Computed values

Calculations on the reaction O(g) → O(surface) on initially bare Ta(110), after adsorbing 9.8 O per nm² (0.92 nm² cell) with rev-vdW-DF2//r2SCAN+rVV10 (remark: r2SCAN+rVV10 missed its lab check) yield a mean reaction energy (from zero up to this coverage) of -7.96 eV.
With ωB97M-V/SMD//B3LYP-D4, we obtain for the aqueous cleavage of the Si-O bond of Si(CH3)F2-OSiH3 (a cluster model of a low-k organosilicate) by HF2⁻ (3 further explicit waters, etchant at 1 mol/L, associative path) (remark: this method missed its lab check; the vibrations don't confirm a saddle) a Gibbs energy barrier at 25 °C (largest rise from the reactants or any minimum reached first) of 49.1 kJ/mol, a log10 of the Eyring rate per bond in s⁻¹ (25 °C, 1 mol/L of etchant) of 4.2 and a log10 of the second-order Eyring rate constant per bond in L mol⁻¹ s⁻¹ (25 °C, dilute limit) of 4.2.